First-principles data

| Formula | Space group | System | Theory | Remark | Result |
|---|---|---|---|---|---|
| Ag2GaBS4 | I-4 | (100) surface, 13.7 Å slab | HISS | doubtful: it includes the strain energy of another functional's geometry | specific surface energy 0.7 J m-2 |
| YZrCo2 | P4/mmm | (110) surface, 9.0 Å slab | HSE12s | - | near-Fermi-level density of states (DOS, window half-width ≈ 0.2 eV) 0.461 states/eV per atom |
| TaMoS4 | Pmma | free-standing 2D crystal, thickness 1 layer | DFT (r2SCAN) | - | calculated energy band gap 0.0 eV |
| Ba2AuN2 | C2/c | - | hybrid DFT (HSE06) | - | calculated energy band gap 0.0 eV |